| compound | space group | theory | remark | result |
|---|---|---|---|---|
| CeN4NaZr2 | R-3m, no. 166 | DFT-PBEsol | the magnetic order is undecided | maximum magnetic moment on an individual atom 0.49 Bohr magnetons; magnetization 0.09 T; magnitude of the spin polarization at the Fermi level 8 %; energy change from FM to the most stable non-FM ordering 0.0 meV per magnetic atom |
| NiRh | I41/amd | DFT-r2SCAN | - | maximum magnetic moment on an individual atom 0.96 Bohr magnetons; magnetization 0.78 T; magnitude of the spin polarization at the Fermi level 18 %; energy change from FM to the most stable non-FM ordering 13 meV per magnetic atom |
| Cr2CsSb4Sn7V7 | Cmmm, no. 65 | r2SCAN+rVV10 | the magnetic order is undecided | maximum magnetic moment on an individual atom 2.60 Bohr magnetons; magnetization 0.06 T; magnitude of the spin polarization at the Fermi level 14 % |
| IrO8Ti3 | P-421m, no. 113 | r2SCAN+U | - | maximum magnetic moment on an individual atom 0.42 Bohr magnetons |
| Mn4O9V2 | P-3c1, no. 165 | r2SCAN+U | - | maximum magnetic moment on an individual atom 4.12 Bohr magnetons; magnetization 0.00 T; energy change from FM to the most stable non-FM ordering -13.8 meV per magnetic atom |
| NaLi3CaGd4Mg3Si4O16F8 | C2 | DFT-HSE06 | the magnetic order is undecided | maximum magnetic moment on an individual atom 6.88 Bohr magnetons; magnetization 0.00 T; energy change from FM to the most stable non-FM ordering 0.0 meV per magnetic atom |
| Co2Ni7 | P-31m, no. 162 | DFT-r2SCAN | - | maximum magnetic moment on an individual atom 1.99 Bohr magnetons; magnetization 1.08 T; magnitude of the spin polarization at the Fermi level 73 %; energy change from FM to the most stable non-FM ordering 36 meV per magnetic atom |
| Co6NSn2 | Fm-3m, no. 225 | DFT-r2SCAN | - | maximum magnetic moment on an individual atom 0.85 Bohr magnetons; magnetization 0.52 T; magnitude of the spin polarization at the Fermi level 9 %; energy change from FM to the most stable non-FM ordering 6 meV per magnetic atom |